First-principles data

Formula & Symmetry & Method & Result & lab value \\
\hline
Ti$_{4}$In$_{2}$CO & P$\bar{3}$m1 & MACE-MPA-0 (machine-learned potential) & elastic modulus C$_{44}$ 64.64 GPa; Poisson's ratio (Voigt–Reuss–Hill average) 0.298; polycrystalline longitudinal sound velocity 5.975 km/s; transverse sound velocity v$_{t}$ of the polycrystalline aggregate 3.208 km/s; Debye characteristic temperature from elastic data 433.1 K & - \\
ZrOs & Pm-3m & DFT-PBEsol & elastic modulus C$_{44}$ 96.98 GPa; melting point 2202 K; Poisson's ratio (Voigt–Reuss–Hill average) 0.294; polycrystalline longitudinal sound velocity 5.235 km/s; transverse sound velocity v$_{t}$ of the polycrystalline aggregate 2.826 km/s; Debye characteristic temperature from elastic data 364.4 K & - \\
ZnSiN2 & R3m & PET-OMat-S+D3(BJ) (machine-learned potential) & elastic modulus C$_{44}$ 77.03 GPa & - \\
InAl$_{2}$As$_{2}$Sb & P3m1 & PET-OMAD-S (machine-learned potential) & elastic modulus C$_{44}$ 24.16 GPa; Poisson's ratio (Voigt–Reuss–Hill average) 0.298; H$_{V}$ (empirical estimate) 3.839 GPa; polycrystalline longitudinal sound velocity 4.371 km/s; transverse sound velocity v$_{t}$ of the polycrystalline aggregate 2.346 km/s; Debye characteristic temperature from elastic data 262.0 K & - \\
Mo & Im$\bar{3}$m & r2SCAN+rVV10 & elastic modulus C$_{44}$ 111.0 GPa; Poisson's ratio (Voigt–Reuss–Hill average) 0.295; polycrystalline longitudinal sound velocity 6.658 km/s; transverse sound velocity v$_{t}$ of the polycrystalline aggregate 3.588 km/s; Debye characteristic temperature from elastic data 477.0 K & C44 110 GPa (bcc), Poisson's ratio 0.32 (isotropic), longitudinal speed of sound 6.29 km/s (293 K), transverse speed of sound 3350 m/s (298 K), Debye temperature 375 K (average value) \\
Zr$_{2}$CN & P4/mmm & PET-OMat-S (machine-learned potential) & elastic modulus C$_{44}$ 145.7 GPa & - \\
LaNi$_{2}$Si$_{3}$ & P6/mmm & PET-OMat-S (machine-learned potential) & elastic modulus C$_{44}$ 60.56 GPa & - \\
L12 NbCo3 & Pm-3m & DFT-PBEsol & elastic modulus C$_{44}$ 181.5 GPa; Poisson's ratio (Voigt–Reuss–Hill average) 0.263; polycrystalline longitudinal sound velocity 6.878 km/s; transverse sound velocity v$_{t}$ of the polycrystalline aggregate 3.903 km/s; Debye characteristic temperature from elastic data 572.3 K & - \\
ordered Hg$_{0.5}$Zn$_{0.5}$Se & P6$_{3}$mc & DFT-PBEsol & elastic modulus C$_{44}$ 17.56 GPa; Poisson's ratio (Voigt–Reuss–Hill average) 0.347; polycrystalline longitudinal sound velocity 3.435 km/s; transverse sound velocity v$_{t}$ of the polycrystalline aggregate 1.664 km/s; Debye characteristic temperature from elastic data 189.3 K & - \\
CoNi$_{3}$ & R$\bar{3}$m & MEAM (force field) & elastic modulus C$_{44}$ 81.26 GPa; Poisson's ratio (Voigt–Reuss–Hill average) 0.302; polycrystalline longitudinal sound velocity 6.067 km/s; transverse sound velocity v$_{t}$ of the polycrystalline aggregate 3.231 km/s; Debye characteristic temperature from elastic data 483.9 K & - \\
GeSi4C4Sn & P3m1 & PET-OMat-S (machine-learned potential) & elastic modulus C$_{44}$ 75.15 GPa & - \\
antifluorite Li2Se & Fm-3m & PBE+D4 & elastic modulus C$_{44}$ 30.20 GPa; Poisson's ratio (Voigt–Reuss–Hill average) 0.194; polycrystalline longitudinal sound velocity 5.028 km/s; transverse sound velocity v$_{t}$ of the polycrystalline aggregate 3.099 km/s; Debye characteristic temperature from elastic data 392.3 K & - \\